TaV2O4F2 (#136)
functional: r²SCAN
bulk modulus: 176 GPa